Ca$_{3}$WO$_{6}$ (tricalcium tungstate) (P2$_{1}$/c), native calcium interstitial; HSE06 (remark: further charges may be stable); (2+/+) level relative to the valence band maximum: 4.04 eV; (2+/+) level's depth below the conduction band minimum: 0.70 eV
baddeleyite-type tantalum oxynitride, tantalum vacancy; r2SCAN with HSE06 band edges; unpaired electron count at charge +3: 0.00; unpaired electron count at charge +1: 0.00; unpaired electron count at charge -4: 1; unpaired electron count at charge -5: 0.00